DFT results

| Compound | Symmetry | System | Method | Result |
|---|---|---|---|---|
| tetragonal N$_{2}$OZr$_{2}$ (101) | I4/mmm | 11.3 Å thin film | r2SCAN+D3(BJ)-ATM | electron affinity χ 2.66 eV |
| NpAsTe | P4/nmm | Sb substituting for Te, 25% Sb | HSE06 hybrid DFT | M$_{tot}$ per cell 13.26 μ_B; maximum spin magnetic moment on a single atom 3.786 μ_B |